Compound & Symmetry & Case & Theory & Remark & Result \\
\hline
MgAg2Zn & Fm-3m, no. 225 & (111) surface plane, half a layer of Ag termination above Mg & r2SCAN & - & work function 3.81 eV \\
Ta2V0.75Ni0.25O6 & P42/mnm & random alloy & r2SCAN+U & - & mean nearest-neighbor V–O bond distance 2.12 Å; mean nearest-neighbor Ni–O bond distance 2.09 Å \\
C12H24INaO6 & R-3, no. 148 & (11-20) surface plane, half a layer of H6C2 termination above C & r2SCAN+rVV10 & - & computed surface gap 2.73 eV \\
HgCdTe2 & P-4m2, no. 115 & - & r2SCAN+rVV10 & - & shortest Cd–Te bond length 2.82 Å; shortest Hg–Te bond length 2.83 Å \\
diamond-cubic silicon & - & Fe(i) diffusion, q=+1, unpaired electrons: 3 & CCSD(T) embedded in RPA+ & The lowest form's or the saddle's largest moves, in the smaller cell and then in HSE06, add up to over 0.8 Å, so HSE06's value is less sure & 3D migration barrier 0.66 eV \\
CaV0.5Zr0.5O3 & Pnma & random alloy & r2SCAN+U & - & ΔH_f -3.29 eV atom⁻¹ \\
AgCuGa2Se4 & I-4, no. 82 & magnesium substituting for gallium (MgGa), 2d (0, 0.5, 0.75), growth limit minimizing the defect's ΔH_f & r2SCAN with HSE06 band edges & - & defect formation energy ΔH_D,q (q = 0, E_F = E_V) 0.79 eV; defect formation energy ΔH_D,q (q = -1, E_F = E_V) 0.84 eV \\
Ti2Ni2GaSb & I-42d, no. 122 & vacant titanium site (VTi), at the chemical potential limit most favorable to the defect & r2SCAN with HSE06 band edges & further charges may be stable & formation energy (E_F = E_g/2) 3.03 eV \\
Na2ZnS2 & Ibam, no. 72 & (110) surface plane, Na termination above S, from the bulk band edges & HSE06 & - & electron affinity (EA) 0.97 eV \\
CrSiF6 & P-1, no. 2 & (010) surface plane, F termination above 2 F & r2SCAN+U & - & surface energy 0.20 J/m2 \\
barium diselenide & C2/c, no. 15 & antimony substituting for selenium (SbSe) & r2SCAN+rVV10 with HSE06 band edges & - & (1+/1−) CTL above the VBM 0.73 eV; (1+/1−) CTL below the CBM 0.91 eV \\
Hf3Al3N & Fd-3m, no. 227 & barium dissolved at low concentration & r2SCAN & it replaces Hf & dissolution energy at saturation 4.43 eV; solute relaxation volume 15.8 Å³ per solute atom \\
tricalcium tungstate & R-3, no. 148 & vacant oxygen site (VO), Wyckoff site 18f, x = 0.03, y = 0.19, z = 0.4 & r2SCAN with HSE06 band edges & further charges may be stable & (2+/1+) CTL above the VBM 3.36 eV; (2+/1+) CTL below the CBM 1.52 eV; (1+/0) CTL above the VBM 4.11 eV; (1+/0) CTL below the CBM 0.76 eV \\
rutile titanium dioxide & - & boron substituting for titanium (BTi) & HSE06 & further charges may be stable & (3+/1−) CTL above the VBM 0.96 eV; (3+/1−) CTL below the CBM 2.44 eV \\
MgZn3S4 & I-42m, no. 121 & vacant zinc site (VZn), 4d position, fractional coordinates 0, 0.5, 0.25 & r2SCAN with HSE06 band edges & - & (2+/0) CTL above the VBM 0.65 eV; (2+/0) CTL below the CBM 2.96 eV; (1−/2−) CTL above the VBM 1.63 eV; (1−/2−) CTL below the CBM 1.99 eV \\
CaCr(PO4)2 & C2/m, no. 12 & (100) surface plane, O termination above O, from the bulk band edges & HSE06 & - & electron affinity (EA) 6.96 eV \\
zinc-blende cadmium telluride & F-43m, no. 216 & phosphorus-silver pair (PTe–AgCd) & r2SCAN & the host may rearrange around Ag_Cd–P_Te(0); a lower state of Ag_Cd–P_Te(+1) may be missing & metastable (1+/0) CTL above the VBM -0.20 eV \\
magnesium metagermanate ilmenite & - & antimony substituting for germanium (SbGe) & DD-RSH-CAM & - & (1+/1−) CTL above the VBM 6.54 eV; (1+/1−) CTL below the CBM 1.14 eV \\
indium gallium zinc oxide & R3m, no. 160 & antimony substituting for indium (SbIn), at the chemical potential limit most favorable to the defect & r2SCAN with HSE06 band edges & further charges may be stable & formation energy (E_F = E_g/2) -1.59 eV \\
CdZn3S4 & P-43m, no. 215 & (210) surface plane, Cd (out of CdZn) termination above S, half a layer of Zn and S, from the bulk band edges & HSE06 & - & valence band maximum below the vacuum level 6.04 eV \\
NiCu3 & Pm-3m, no. 221 & (110) surface plane, half a layer of NiCu termination above 2 Cu & r2SCAN & - & directionally averaged tensile surface stress 1.8 N/m \\
Mg3Mo2Al18 & Fd-3m, no. 227 & (110) surface plane, Mg2MoAl3 (out of Mg2MoAl4) termination above 3 Al and, on the other side, Al (out of Mg2MoAl4) termination above 3 Al & r2SCAN & - & average surface energy of the two slab faces 1.25 J/m2; mean tensile surface stress τ (in-plane average) 1.7 N/m \\
tantalum ditelluride & P6_3/mmc, no. 194 & - & r2SCAN+rVV10 & - & single-layer total magnetization 0.88 μB per formula unit; layer thickness between outermost atomic planes 3.65 Å; lattice strain on going from bulk to free-standing monolayer -0.2 %; basal spacing of the crystal 7.01 Å; shortest distance between atoms in adjacent layers 4.00 Å \\
Ba4ZrO6 & R-3c, no. 167 & (10-11) surface plane, O termination above Ba, from the bulk band edges & r2SCAN & - & electron affinity (EA) -0.22 eV \\